Simulation summary

hydroxylated monoclinic HfO2(001) with a bridging OH coverage of 7.6 per nm², in which 3.8 OH per nm² have been replaced by F, 1.05 nm^2 surface supercell | HSE06//r²SCAN+rVV10 | shift of the vacuum level from the unmodified surface (against the potential deep in the slab) 0.79 eV
initially bare Si(100), with buckled dimers (p(2×2)), after adsorbing 6.8 Cl per nm², 1.18 nm² cell | rev-vdW-DF2//r²SCAN+rVV10 (remark: r2SCAN+rVV10 missed its lab check on level shifts) | shift of the vacuum level from the unmodified surface (against the potential deep in the slab) 0.70 eV